{"compound": "thermal ALD of CoSi₂ on Co/Si-terminated CoSi₂(110) using CoCl₂ and then SiH₃N(CH₃)₂", "system": "doses: 10 Pa for 2 s then 100 Pa for 10 s, with 5 s purges", "method": "a mean-field microkinetic model on RPBE//rev-vdW-DF2 (worse than guessing on published processes)", "remark": "this model missed its lab check; growth may be false or begin too cold, as the functionals may put it too far downhill; growth from the precursor alone may be false; some by-products' volatility is assumed; saturation is unsure, as dense layers rebuild the surface; self-limited growth, off the film's composition, with solid C favoured", "net GPC (Co, 200 °C) [atoms/nm²]": 0.32, "net GPC (Si, 200 °C) [atoms/nm²]": 0.00}
{"compound": "thermal ALD of Co on Co(0001) from CoCp2, then chd", "system": "doses: 10 Pa for 2 s then 100 Pa for 10 s, with 5 s purges, chd: 1,3-cyclohexadiene", "method": "a mean-field microkinetic model on rev-vdW-DF2 (worse than guessing on published processes)", "remark": "this model missed its lab check; the model has no sink for the precursor's carbon, so any that stays limits growth; saturation is unsure, as dense layers rebuild the surface; no growth of Co, with solid C favoured; that may be false, as this functional puts deposition too far uphill", "net GPC (Co, 300 °C) [atoms/nm²]": 0.12, "net GPC (Co, 400 °C) [atoms/nm²]": 0.00}